{"formula": "gas-phase dissociative electron attachment e⁻ + iPrCp → C5H4 (SMILES [C]1C=CC=C1) + iPr⁻", "case": "parent molecule: isopropylcyclopentadienyl radical", "xc": "CCSD(T)//ωB97X-D3(BJ)", "remark": "not checked against measurements", "minimum energy thermochemically required for the reaction at 0 K [eV]": 4.60}
{"formula": "gas-phase dissociative electron attachment e⁻ + Zr(NEtMe)4 → Zr(NEtMe)3 + NEtMe⁻", "xc": "r2SCAN-D4//ωB97X-D3(BJ)", "remark": "not checked against measurements", "minimum energy thermochemically required for the reaction at 0 K [eV]": 3.03}
{"formula": "gas-phase dissociative electron attachment e⁻ + Ni(CO)3(CNMe) → Ni(CO)3 + CNMe⁻ (as loosely held pieces)", "case": "CNMe: methyl isocyanide", "xc": "B2GP-PLYP-D3(BJ)//ωB97X-D3(BJ)", "remark": "not checked against measurements", "minimum energy thermochemically required for the reaction at 0 K [eV]": 2.04}
{"formula": "the gas-phase ion-pair formation e⁻ + BH(NH2) → BH⁺ + NH2⁻ + e⁻", "xc": "CCSD(T)//ωB97X-D3(BJ)", "remark": "not checked against measurements", "minimum energy thermochemically required for the reaction at 0 K [eV]": 13.95}
{"formula": "the gas-phase dissociative ionization e⁻ + SiCl4(NHMe2) → SiCl3(NHMe2)⁺ + Cl + 2 e⁻", "xc": "r2SCAN-D4//ωB97X-D3(BJ)", "remark": "not checked against measurements", "minimum energy thermochemically required for the reaction at 0 K [eV]": 9.19}
{"formula": "gas-phase ion-pair formation e⁻ + SiMe(OMe)3 → SiMe(OMe)2⁺ + OCH3⁻ + e⁻", "xc": "CCSD(T)//ωB97X-D3(BJ)", "remark": "not checked against measurements", "minimum energy thermochemically required for the reaction at 0 K [eV]": 9.72}
{"formula": "the gas-phase dissociative electron attachment e⁻ + NbI2 → NbI⁻ + I", "xc": "r2SCAN-D4//ωB97X-D3(BJ)", "remark": "not checked against measurements; a ground state's spin is unsure", "minimum energy thermochemically required for the reaction at 0 K [eV]": 2.10}
{"formula": "the gas-phase dissociative ionization e⁻ + nPr → C2H4 + CH3⁺ + 2 e⁻", "case": "parent molecule: propyl radical", "xc": "B2GP-PLYP-D3(BJ)//ωB97X-D3(BJ)", "remark": "not checked against measurements", "minimum energy thermochemically required for the reaction at 0 K [eV]": 10.75}